Computed values

r2SCAN+rVV10//rev-vdW-DF2 gives dissociation of adsorbed SiH<sub>2</sub>I<sub>2</sub> into SiHI<sub>2</sub>* and H* on Si-terminated MoSi<sub>2</sub>(112) (tetragonal phase) bearing 1.8 C<sub>6</sub>H<sub>6</sub> per nm² (1.65 nm² cell) (remark: the same calculation in rev-vdW-DF2 missed its lab check on clean surfaces' barriers) an activation barrier from the adsorbed reactant of 0.36 eV and an energy of the transition state relative to the gas-phase reactant of -0.33 eV.
DFT-r2SCAN gives a Zn atom (bonded to 4 O; 3.30 Å from the defect) at interstitial H (charge -1; as a hydroxyl; nearest metals Zn at 2.4 Å, Zn at 2.9 Å, In at 2.9 Å, Zn at 2.9 Å and In at 3.0 Å) in amorphous In-Zn oxide (In:Zn = 1:3) (remark: not checked against measurements; a learned potential made the glass; it may ionize in a larger cell; metals trap two of the electrons, and in HSE06 such forms are almost never as stable as charge +1; includes a lasting rearrangement of the glass; without the cell's charged background, about 0.2 eV higher per unit of positive charge; with the core hole its sign may differ) an initial-state Zn 1s binding-energy shift (relative to its element's mean in the defect-free film) of -0.04 eV and an initial-state Zn 1s binding-energy shift (relative to the same atom without the defect) of 0.01 eV.
DFT-r2SCAN gives interstitial O in amorphous Ga-Zn oxide (Ga:Zn = 1:2) (at a site where it rests at charge 0 as a peroxide ion, with O bonded to Zn at 1.96 Å, Ga at 1.98 Å, and O bonded to Ga at 1.89 Å, Zn at 2.08 Å, Fermi level at the conduction band minimum, against ½O2) (remark: a learned potential made the glass; not checked against measurements, and a related check on crystals missed; a single hole may be bound too weakly; one site in one model) a formation energy (charge -1) of -0.80 eV.
DD-PBE0 on HSE06 geometries gives the Si–Ca complex (Si<sub>Al</sub>–Ca<sub>Al</sub>) in alpha-aluminum(III) oxide (charge -1, spin 1/2, about C1 symmetry, nucleus: O with 3 Al at 1.80 to 1.94 Å, 2.36 Å from the atom with the most spin) (remark: this charge is never the stable one) an isotropic ¹⁷O hyperfine coupling a of -106 MHz, an axial ¹⁷O hyperfine coupling b (A∥ = a + 2b) of -12.0 MHz, a quadrupole coupling eQVzz/h of ¹⁷O of 2.32 MHz and a net spin on the atom (in its Voronoi cell) of 0.089 electrons.